Calculated properties

Task: estimate the r2SCAN-D4//ωB97X-D3(BJ) result for the gas-phase dissociation BCl3(NMe3) → BCl3 + NMe3 (remark: not checked against measurements).
Answer: dissociation energy at 0 K 1.23 eV

Q: What does TASK on r2SCAN+rVV10 geometries give for a short-circuited W(110)/Hf0.5Zr0.5O2(001)/W(110) capacitor with a polar Pca2_1 film (8 cation planes thick, ordered alloy, bcc W strained to fit the film, abrupt single-domain model, polarization counted from cubic fluorite, with Y in place of all the outermost cations and 1/2 O removed for each outermost cation at its top interface, polarized toward the top interface) (remark: the same calculation in HSE06 missed its lab check)?
A: The Φn (P pointing away from the interface) is 1.72 eV, the Φn (P pointing toward the interface) is 1.23 eV, the hole barrier height for polarization directed away from the interface is 3.60 eV and the depth of the valence-band maximum below the electrode Fermi level (P toward the interface) is 4.09 eV.